corundum (Al2O3), nearest-neighbor C_O–Si_Al pair, charge 0, spin 1/2, about C1 symmetry, nucleus: Al with 5 O at 1.86 to 2.04 Å and 1 C at 2.00 Å, 2.0 Å from the atom with the most spin
functional: r2SCAN on HSE06 geometries
remark: the isotropic part lacks core polarization
²⁷Al isotropic hyperfine coupling constant: 29.0 MHz
²⁷Al anisotropic hyperfine constant b (A∥ = a + 2b): 4.84 MHz

wurtzite AlN [P63mc], nearest-neighbor O_N–Zr_Al pair, charge 0, spin 1, about Cs symmetry, nucleus: Al with 4 N at 1.87 to 1.91 Å, 2.9 Å from the atom with the most spin, mean of 2 alike
functional: HSE06
remark: the ground state is unsure; the isotropic part lacks core polarization
²⁷Al isotropic hyperfine coupling constant: 6.31 MHz
²⁷Al anisotropic hyperfine constant b (A∥ = a + 2b): 0.68 MHz